Computed values

* baddeleyite-type HfO2, tungsten-for-hafnium substitution neighboring a carbon-for-oxygen substitution: r²SCAN (remark: C_O–W_Hf(+5) has rearranged away from the named sites; C_O–W_Hf can rearrange into a lower defect) pair binding energy ((C_O-W_Hf)^{•••••} from C_O^{•••} + W_Hf^{••}, energy cost of separating the pair) -0.53 eV